{"formula": "polar orthorhombic (Pca21) HfO2 with Si on 6.25% of the cation sites", "case": "clamped to the polar phase's (111) plane at -1% biaxial strain, in its own lowest orientation, one quasi-random Hf30Si2O64 cell", "xc": "HSE06 on r2SCAN+rVV10 geometries", "remark": "not checked against measurements", "HOMO energy relative to the polar Pca2_1 film, anion-aligned [eV]": 0.00, "conduction band edge relative to that of the polar Pca21 film, with levels aligned at the anions [eV]": 0.00}
{"formula": "HfO2 in the antipolar orthorhombic phase, space group Pbca (No. 61)", "case": "on a (011) polar-phase template at -1% epitaxial strain, each phase in its own minimum-energy orientation", "xc": "HSE06 on r2SCAN+rVV10 geometries", "remark": "not checked against measurements", "HOMO energy relative to the polar Pca2_1 film, anion-aligned [eV]": -0.14, "conduction band edge relative to that of the polar Pca21 film, with levels aligned at the anions [eV]": -0.20}